DFT results

r2SCAN+rVV10 predicts that amorphous (TiO2)0.71(PbO)0.29 (remark: a learned potential made the glass) has a density ρ of 5.601 g/cc, a tensile modulus of 79.4 GPa, an average coordination number of the cations of 5.69, an average bond length d_avg of 2.129 Å and a per-atom formation energy of -2.88 eV/atom. r2SCAN+rVV10 predicts that amorphous (ZnO)0.681(WO3)0.22(Ga2O3)0.099 (remark: a learned potential made the glass) has a density ρ of 5.871 g/cc, a tensile modulus of 73.6 GPa, an average coordination number of the cations of 4.50, an average bond length d_avg of 1.934 Å and a per-atom formation energy of -1.87 eV/atom.